{"formula": "Zr6CoAs2", "sg": "P-62m", "xc": "r2SCAN", "mean Bader basin volume (Zr) [Å³]": 17.2, "mean Bader basin volume (Co) [Å³]": 20.9, "mean Bader basin volume (As) [Å³]": 25.0}
{"formula": "Ag4TiSe4", "sg": "I-42m", "xc": "r2SCAN+rVV10", "distance to the next valence band [eV]": 0.10}